Calculated properties

| Crystal | Symmetry | System | Theory | Calculated band gap [eV] |
|---|---|---|---|---|
| ordered K0.5Cs0.5MgAs | P4mm | - | PBEsol+D3 | 1.15 |
| TaAsO5 | P4/nmm | at the lattice parameters of TaPO5 | HSE | 5.87 |